Computed values

compound & case & functional & shortest adsorbate–surface Cl–Ge distance [Å] & shortest adsorbate–surface Al–Ge distance [Å] & largest change in d(Al–Cl) from the free to the adsorbed molecule [Å] & largest change in d(Al–C) from the free to the adsorbed molecule [Å] & largest change in d(C–H) from the free to the adsorbed molecule [Å] \\
\hline
AlMeCl2 adsorbed on bare Ge(100), with buckled dimers (p(2×2)) & molecular adsorption, coverage 0.78 nm⁻² & r2SCAN+rVV10 & 2.54 & 2.48 & 0.199 & 0.013 & 0.002 \\